First-principles data

compound, symmetry, system, method, remark, result
α-quartz SiO2, P3221, "C on O's site next to interstitial Cu, charge +1, spin 1, about C1 symmetry, nucleus: O with 2 Si at 1.64 to 1.68 Å and 1 Cu at 2.05 Å, 2.6 Å from the atom with the most spin", DD-PBE0 on HSE06 geometries, "the ground state is unsure; the sign means little, as η is near 1", quadrupole coupling eQVzz/h of ¹⁷O 4.28 MHz
wurtzite AlN, -, "defect pair of a substitutional oxygen impurity at the nitrogen site and a vacancy on the aluminum sublattice, charge 0, spin 1, about Cs symmetry, nucleus: N with 3 Al at 1.87 to 1.88 Å, with the most spin, mean of 2 alike", HSE06, -, net p spin on the atom (in its PAW sphere) 0.484 electrons
bare (100) face of TiN, -, "inhibitor layer of thiophene (bound by thiophene → C4H3S* + ½ H2), simulation cell cross-section 1.78 nm²", r2SCAN+rVV10, this method missed its lab check on layers' densities and losses; its electronic state is in doubt; this layer may not form, reaction energy per added molecule (from 0 to 0.6 per nm²) -0.48 eV; reaction energy per added molecule (from 0.6 to 1.1 per nm²) -0.51 eV; reaction energy per added molecule (from 1.1 to 1.7 per nm²) -0.49 eV; reaction energy per added molecule (from 1.7 to 2.2 per nm²) -0.46 eV; reaction energy per added molecule (from 2.2 to 2.8 per nm²) -0.55 eV; reaction energy per added molecule (from 2.8 to 3.4 per nm²) -0.52 eV
dissociation of SiH₂OCH(CH₂N(CH₃)₂)(CH₃)* into SiHOCH(CH₂N(CH₃)₂)(CH₃)* and H* on Ni(111), -, -, rev-vdW-DF2, this method missed its lab check, activation barrier from the adsorbed reactant 0.03 eV
interstitial H near the interface of amorphous Al2O3 on β-Ga2O3(-201), -, "0.0 Å into the β-Ga2O3 from interface 2, bonded to 1 O at charge +1, bonded to 1 Ga at charge -1", TASK, "one site in one model; one charge is only metastable; the H stays a proton, with its electrons on the stack's own atoms; the same calculation in HSE06 missed its lab check", transition level above valence band of β-Ga2O3 (+1/0) 4.79 eV
low-density a-InGaZnO₄ (ρ = 5.24 g/cm³), -, "sample 3, generated by quenching, no defect introduced", HSE06 ΔSCF on r2SCAN geometries, such values missed their lab check; a learned potential made the glass, change in the mean binding-energy difference O 1s less In 3d (relative to crystalline In2O3) 0.26 eV; change in the mean binding-energy difference O 1s less Ga 2p (relative to crystalline β-Ga2O3) -0.20 eV; change in the mean binding-energy difference O 1s less Zn 2p (relative to crystalline ZnO) -0.21 eV
ferroelectric LiNbO3, R3c, Zr on Li's site, r2SCAN, the spin is unsure, unpaired electrons (charge +3) 0.0; unpaired electrons (charge +2) 1
Ge(111) with a single hydrogen atom chemisorbed on each first-layer germanium atom, -, "etch step (*Ge)GeHCl2 + HF(g) → *GeH + GeHCl2F(g) (HF breaking the last Ge-Ge back bond), supercell cross-section 1.25 nm²", rev-vdW-DF2//r2SCAN+rVV10, not checked against measurements, "adsorption energy before reaction (negative if bound) -0.26 eV; reaction energy (from the separated reactants to the separated products) 0.31 eV; reaction energy (from the separated reactants to the adsorbed products, before desorption) 0.09 eV; desorption energy of the gaseous product 0.21 eV"
the transition state of the gas-phase abstraction CuCl + SiCl3 → Cu + SiCl4, -, doublet path, ωB97X-D3(BJ), -, Cu-Cl distance (breaking bond) 2.34 Å; Cu-Cl Mayer bond order (breaking bond) 0.44; Si-Cl distance (forming bond) 2.25 Å; Si-Cl Mayer bond order (forming bond) 0.77
TaN, P6̄m2, "WC prototype, [0001] tensile loading, all other stresses zero", r2SCAN, -, "transverse strain (perpendicular to the load and to [2-1-10], at 1% tensile strain) -0.2 %; transverse strain (perpendicular to the load and to [2-1-10], at 2.5% tensile strain) -0.4 %; transverse strain (perpendicular to the load and to [2-1-10], at 5% tensile strain) -0.7 %; transverse strain (perpendicular to the load and to [2-1-10], at 7.5% tensile strain) -1.0 %; transverse strain (perpendicular to the load and to [2-1-10], at 10% tensile strain) -1.3 %; transverse strain (perpendicular to the load and to [2-1-10], at 12.5% tensile strain) -1.5 %"
cleavage of the SnH₂–vinyl bond upon electron attachment to the isolated molecule to give the SnH₂⁻ anion and C₂H₃, -, -, PBE0-D3(BJ)//ωB97X-D3(BJ), not checked against measurements, thermochemical threshold energy at 0 K 0.86 eV
clean (100) surface of Si₀.₅Ge₀.₅ with p(2×2) ordering of buckled dimers, -, "AsH3 adsorbed, supercell area 1.22 nm², p_gas = 10 Pa", transition-state theory on optB88-vdW//r2SCAN+rVV10, not checked against measurements; one random arrangement of the alloy, "log10 of the equilibrium fractional coverage by the intact molecule, ignoring reactions (250 °C) -4.6"
monoclinic HfO2, P21/c, "B on Hf's site, charge -1, B relaxed off the site, like an interstitial beside a vacancy, no free-carrier scattering, 1e20 defects/cm³", PBEsol (partly with r2SCAN force constants) + T-matrix and Boltzmann transport, the same calculation in r2SCAN missed its lab check on dopants that give free carriers; the defect's scattering is probably a little low; the host's anharmonic force constants fit less well than usual, mean phonon-defect scattering rate from the force-constant change alone (1.5 THz) 16 ns⁻¹; mean phonon-defect scattering rate from the force-constant change alone (2 THz) 68 ns⁻¹; mean phonon-defect scattering rate from the force-constant change alone (3 THz) 99 ns⁻¹; mean phonon-defect scattering rate from the force-constant change alone (4 THz) 92 ns⁻¹; mean phonon-defect scattering rate from the force-constant change alone (6 THz) 110 ns⁻¹; mean phonon-defect scattering rate from the force-constant change alone (8 THz) 120 ns⁻¹
amorphous oxide of In and Zn in the atomic ratio 1:3, -, "O atom (neighbours Zn at 2.03 Å (which has 4 O), In at 2.11 Å (5 O), Zn at 2.12 Å (4 O), Zn at 2.18 Å (5 O); 2.48 Å from the defect) at interstitial H (charge 0; as H on metal; nearest metals Zn at 1.9 Å, Zn at 2.2 Å, Zn at 2.7 Å, Zn at 2.7 Å and Zn at 2.9 Å)", LAK on r2SCAN geometries, a learned potential made the glass; this form is never the stable one in HSE06, isotropic ¹⁷O hyperfine coupling -27.1 MHz; principal ¹⁷O hyperfine value (smallest in size) -15.2 MHz; principal ¹⁷O hyperfine value (middle in size) -15.6 MHz; principal ¹⁷O hyperfine value (largest in size) -50.4 MHz
clean molybdenum (110) surface, -, "MoO2Br2 adsorbed on a full inhibitor layer of acetylacetone (enol) (bound by Hacac → C5H7O2* + ½ H2; 3.3 per nm²), less one molecule per cell,, simulation cell cross-section 1.54 nm²", r2SCAN+rVV10, -, shortest distance from the molecule's O to the surface's Mo 2.07 Å; height of the precursor's Mo above the undisturbed layer's top heavy atom -1.4 Å; net Bader charge of the adsorbed molecule -2.26 e
dissociation of adsorbed CH₂CHN(CH₂)CH₂ into adsorbed CH₂CHNCH₂ and CH₂ on the Si-terminated NiSi₂(111) surface, -, -, RPBE//rev-vdW-DF2, not checked against measurements, reaction energy (each species adsorbed separately) 0.50 eV